DFT results

Sc4In3AlN8 (R3m, #160), point defect v_In⁰ (site 1 of 3), supercell of 48 atoms by DFT-LDA (remark: doubtful: the moment doesn't fit the electron count, so bands are partly filled on this k-mesh) → net spin moment of the cell 1.174 μB, largest spin moment on one atom 0.315 μB
zirconium(IV) molybdate (ZrMo2O8) (P-3m1, #164), point defect Au_Mo, with 16.7% gold by DFT-LDA → net spin moment of the cell 1 μB, largest spin moment on one atom 0.267 μB